CoNi₂Ga (P4/mmm), -3% [001] uniaxial strain, lateral dimensions fixed
functional: OFR2
total magnetic moment per atom: 0.51 μ_B/atom

TiMnTe₄ (P-3m1), shear strain of +0.75% between the [11-20] and [0001] directions
functional: LDA
total magnetic moment per atom: 0.46 μ_B/atom

MnFe₂Ga (Fm-3m), using the MnFe₂Si cell parameters
functional: PBEsol
total magnetic moment per atom: 0.51 μ_B/atom

MnO (Cmc21), -3% biaxial strain in the (001) plane, other dimensions held
functional: r2SCAN
total magnetic moment per atom: 0.00 μ_B/atom

Lu₂HfIr₃Co₃In₃ (Imm2)
functional: r2SCAN
remark: not the ground state
total magnetic moment per atom: 0.17 μ_B/atom

Eu₆STe₅ (C2/m)
functional: PBEsol
total magnetic moment per atom: 3.49 μ_B/atom

YCo2P2 (I4/mmm), -2.4% biaxial strain in the (100) plane, other dimensions held
functional: r2SCAN
total magnetic moment per atom: 0.31 μ_B/atom

CsVI₃ (P6₃/mmc)
functional: LDA+U
remark: not the ground state
total magnetic moment per atom: 0.60 μ_B/atom

Fe3Ni3Sb2As (P-6)
functional: r2SCAN
remark: not the ground state
total magnetic moment per atom: 0.90 μ_B/atom

MnPt₅ (Cmmm)
functional: PBEsol
total magnetic moment per atom: 0.74 μ_B/atom

AgMnInTe3 (P1), +3% biaxial strain in the (100) plane
functional: r2SCAN
total magnetic moment per atom: 0.00 μ_B/atom

TiSTe (P-6m2)
functional: HSE06+D3(BJ)
total magnetic moment per atom: 0.02 μ_B/atom

Ba2CuTeO6 (I4/mmm)
functional: HSEsol
total magnetic moment per atom: 0.10 μ_B/atom

CoNi₃Mn₄ (Im-3m)
functional: PBEsol
total magnetic moment per atom: 2.21 μ_B/atom

YCo3B2 (P6/mmm), on the lattice of ScCo3B2
functional: WC
remark: doubtful
total magnetic moment per atom: 0.00 μ_B/atom

MnIn (Pm-3m)
functional: LDA
remark: not the ground state
total magnetic moment per atom: 0.00 μ_B/atom

antiperovskite Gd₃AlC
functional: r2SCAN
total magnetic moment per atom: 4.25 μ_B/atom

Ni₃Ag (Pm-3m), using the Ni₃In cell parameters
functional: rVV10
total magnetic moment per atom: 0.39 μ_B/atom

Mn₂InGe (P4/mmm)
functional: rev-vdW-DF2
total magnetic moment per atom: 0.96 μ_B/atom

Sc₂Mn₂RuSn (C2/m)
functional: r2SCAN
total magnetic moment per atom: 1.18 μ_B/atom

MnFeO3 (R3)
functional: PBEsol+SOC
total magnetic moment per atom: 0.67 μ_B/atom

CaPtMnSi₂ (I-4m2)
functional: optB88-vdW+SOC
total magnetic moment per atom: 0.47 μ_B/atom

Fe₃GaSi₂ (P6/mmm)
functional: TM
total magnetic moment per atom: 0.00 μ_B/atom

MnIrCoGe (F-43m)
functional: WC
total magnetic moment per atom: 1.25 μ_B/atom

EuNi3 (R-3m)
functional: LDA
total magnetic moment per atom: 1.61 μ_B/atom

Mn2CoB2 (Cmmm)
functional: r2SCAN
total magnetic moment per atom: 1.39 μ_B/atom

Ba₂MnTeO₆ (Fm-3m)
functional: PBEsol
remark: not the ground state
total magnetic moment per atom: 0.50 μ_B/atom

ScVO₂Br₂ (Pmm2)
functional: HSE06+D3(BJ)
total magnetic moment per atom: 0.33 μ_B/atom

LuScCu4O8 (I-4)
functional: r2SCAN
total magnetic moment per atom: 0.14 μ_B/atom

Sr₂MnSnO₆ (I4/m), biaxially strained by -1.2% in the (001) plane
functional: AK13
total magnetic moment per atom: 0.30 μ_B/atom

TiCu2Ni2 (I4/mmm), on the lattice of TiCu2Al2
functional: PBEsol
total magnetic moment per atom: 0.30 μ_B/atom

PtNi₄ (I4/m), -3% uniaxial strain parallel to [110]
functional: PBEsol
total magnetic moment per atom: 0.58 μ_B/atom